First-principles data

Crystal; Space group; System; Theory; Remark; Highest optical phonon frequency at Γ [cm^-1]
Ag3As11; Cm; +2% biaxial strain in the (001) plane; HSE06; without LO-TO splitting; 278
CrGa2S4; P-3m1; -1.5% biaxial strain in the (0001) plane; r2SCAN+rVV10; without LO-TO splitting; 382
cubic La₃CoSb; Pm-3m, #221; -; r²SCAN; "doubtful; without LO-TO splitting"; 129
orthorhombic Sr₂CuO₃; Immm, #71; +2.4% biaxial strain in the (001) plane, other dimensions held; HSE12; without LO-TO splitting; 491
tetragonal WCo₃Al₂; P4/mmm, #123; -1.5% biaxial strain in the (001) plane; PBEsol; without LO-TO splitting; 393
orthorhombic Cu₂SiS₃; Imm2, #44; -; r²SCAN; without LO-TO splitting; 557
hexagonal AlNiP; P-6m2, #187; on the lattice of MgNiP; SevenNet-0 (machine-learned potential); without LO-TO splitting; 379
tetragonal LaRu₂SiAs; I4mm, #107; at 6 GPa; PBEsol; without LO-TO splitting; 395
rhombohedral Ca₂Pd₃Sb; R-3m, #166; -; MACE-MPA-0 (machine-learned potential); without LO-TO splitting; 202
rhombohedral Co₃IrGeSi₃; R3, #146; -; PET-OMat-S (machine-learned potential); without LO-TO splitting; 393
orthorhombic BaSrCdSb₂; Cmc2₁, #36; -; MACE-MPA-0 (machine-learned potential); without LO-TO splitting; 140
orthorhombic GaTaO₄; Cmmm, #65; +1% uniaxial strain along [100]; PBEsol; without LO-TO splitting; 801
PbTi2O5; Pmmn; at 6 GPa; r²SCAN; without LO-TO splitting; 781
orthorhombic BeHg₂Te₃; Cmc2₁, #36; -; r²SCAN; without LO-TO splitting; 433
rhombohedral BaLa₂Fe; R3m, #160; -; MACE-MPA-0 (machine-learned potential); without LO-TO splitting; 104
tetragonal In₂Al₂SbAs₃; P-4m2, #115; -1.5% uniaxial strain along [001]; HSE06; without LO-TO splitting; 354
tetragonal BVO₄; I4₁/amd, #141; -; r²SCAN; without LO-TO splitting; 1016
monoclinic ordered Mg₀.₅Hg₀.₅Te; C2/m, #12; -; r²SCAN; without LO-TO splitting; 226
hexagonal MoAlB₄; P6/mmm, #191; -; HSE06; without LO-TO splitting; 889
orthorhombic RbSc₂Cl₇; Cmmm, #65; +3% biaxial strain in the (001) plane, other dimensions held; r2SCAN+D3(BJ); without LO-TO splitting; 275
orthorhombic Sn₂Cd₃SSe₄; Imm2, #44; on the lattice of Zn2Cd3SSe4; r²SCAN; without LO-TO splitting; 295
MgSn3O4; Cmcm; -; PBEsol; without LO-TO splitting; 617
Zn5SeTe4; R3m; -; PBEsol; without LO-TO splitting; 220
AuBS2; I-42d; -; r²SCAN; without LO-TO splitting; 620